DFT results

| Compound | Space group | Functional | Mixing energy relative to In<sub>3</sub>Al<sub>3</sub>P<sub>4</sub>As<sub>2</sub> and In<sub>3</sub>Al<sub>3</sub>Sb<sub>4</sub>As<sub>2</sub> in the Cm structure [meV/atom] |
|---|---|---|---|
| In3Al3Sb3PAs2 | Cm | PBEsol | 16.57 |